Calculated properties

Cd1 Mg1 O2 (P-4m2, tetragonal) / RPBE / mixing enthalpy with respect to F-43m CdO and F-43m MgO 11.20 meV/atom
Ge3 N8 Si3 (C2, monoclinic), In(Si) defect (site 2 of 2), 1 out of 6 / DFT-PBEsol / net spin magnetic moment per cell 0.999 μB / highest spin moment of any atom 0.125 μB